Simulation summary

## stibnite Sb2S3, Mg substituting for Sb, Wyckoff 4c, CN = 6 (S), d_avg = 2.84 Å
DFT-HSE06 results
dNN(Mg–S) at q = +1: 2.47 Å
off-center displacement of Mg (charge state +1): 0.81 Å
dNN(Mg–S) at q = -1: 2.47 Å
off-center displacement of Mg (charge state -1): 0.34 Å